Within r2SCAN+rVV10, amorphous Al49Si34La17 oxynitride with 8% N (remark: a learned potential made the glass) is found to have a gravimetric density of 3.605 g/cc, a Young's modulus of 103.945 GPa, a ⟨CN_cation⟩ of 4.704, a mean nearest-neighbour bond distance of 1.946 Å and an energy of formation ΔEf of -3.057 eV per atom.